First-principles data

Cu3PSe4 (copper selenophosphate) (I-42m), Cr_{Cu} defect, Wyckoff position 4d (0, 0.5, 0.25) | DD-RSH-CAM | ε(+1/0) − E_v: 0.90 eV | E_c − ε(+1/0): 0.15 eV
barium arsenide Ba5As3 (P63/mcm) | r2SCAN+rVV10 | NN Ba–As separation: 3.27 Å
CuAl2AsSe2 (I-4m2) | DFT-r2SCAN (remark: signs depend on the cell's orientation) | electronic contribution to the electro-optic coefficient r51: -0.16 pm/V | electronic contribution to the electro-optic coefficient r13: -0.17 pm/V
Y-Co-Zn compound YCoZn2 (Cmcm) | r2SCAN with spin–orbit coupling | Co orbital moment for magnetization along the b axis: 0.076 μ_B
Ag-Au-Zn compound AgAuZn (P-6m2), 197Au Mössbauer spectrum | DFT-r2SCAN | quadrupole splitting (QS) at the Au site: -0.42 mm/s | EFG V_zz (Au): -3.99 ×10²¹ V/m² | asymmetry parameter of the electric field gradient at Au: 0.00
SnNTe (P21/c) | r2SCAN+rVV10 shifted to the HSE06 gap | n at 589 nm: 2.68
Ca-V-Ir compound CaV2Ir2 (I4/mmm), 193Ir Mössbauer spectrum | DFT-r2SCAN | quadrupole splitting (QS) at the Ir site: -3.94 mm/s | EFG V_zz (Ir): -25.6 ×10²¹ V/m² | asymmetry parameter of the electric field gradient at Ir: 0.00
cubic C(100) on top of orthorhombic CaZrO3(010) | r2SCAN+rVV10 with HSE06 band edges | ΔE_v (C relative to CaZrO3): 2.39 eV | ΔE_c (C relative to CaZrO3): 2.06 eV
Hf-Fe-In compound Hf3Fe2In (P4/mmm) | r2SCAN with spin–orbit coupling | μ_orb of In (spins ∥ c): 0.003 μ_B | orbital moment μ_L of In for spins parallel to the a axis: -0.002 μ_B
CoLa3SiS7 (P63) | DFT-r2SCAN | mean-field ordering temperature: 108 K | Curie–Weiss θ: -116 K
cubic hafnium pyrovanadate (Pa-3), Al_{Hf} defect, Δμ at the growth limit of lowest defect ΔH_f | r2SCAN with HSE06 band edges (remark: further charges may be stable) | charge-state 0 formation energy (E_F at the VB maximum): 2.29 eV | charge-state -1 formation energy (E_F at the VB maximum): 3.43 eV
Wadsley–Roth Nb9O25P (I-4), Ti_{Nb} defect, 8g position, fractional coordinates 0.11, 0.22, -0.01, growth environment where the defect forms most readily | r2SCAN with HSE06 band edges (remark: By its imaginary polar vibration the perfect crystal would distort at 0 K, and these numbers are for the undistorted form) | formation energy ΔE_f with the Fermi level at the center of the bandgap: 0.89 eV